gas-phase dissociation WCl5(OtBu)⁺ → WCl4(OtBu)⁺ + Cl by ωB97M-V//ωB97X-D3(BJ) (remark: not checked against measurements; the ion is at best metastable) => fragmentation energy at 0 K 0.59 eV
gas-phase dissociation Si(OMe)3(Me-amd)⁺ → Si(OMe)2(Me-amd)⁺ + OCH3, Me-amd: N,N'-dimethylacetamidinato by ωB97M-V//ωB97X-D3(BJ) (remark: not checked against measurements) => fragmentation energy at 0 K 1.40 eV